## amorphous SiO₂ surface model (OH coverage = 4.1 nm⁻²), band of the O-C stretch of CH3 bonded to O (mixed with the bend of OH bonded to Si; skeletal bend at Si bonded to C and three O; 2 modes per cell) at the reacting site after the step O-H* + Si(nPr)(OMe)3 → O-Si(nPr)(OMe)2* + MeOH, 1.5 nm² per periodic cell
r²SCAN+rVV10 results
remark: not checked against measurements; one small patch, and a learned potential made the glass; the product may have lower forms
IIR per cell (E ⊥ surface): 77 km/mol

## bare Si(001)-2×1, band of the antisymmetric deformation of SiH3 bonded to Ge (2 modes per cell) at the reacting site after the step SiH4(g) → SiH3* + H* (at neighbouring atoms of two dimers in one row (bare Si and bare Ge)), 2.4 nm² per periodic cell
rev-vdW-DF2 results
remark: not checked against measurements; the product may have lower forms
IIR per cell (E ⊥ surface): 1.4 km/mol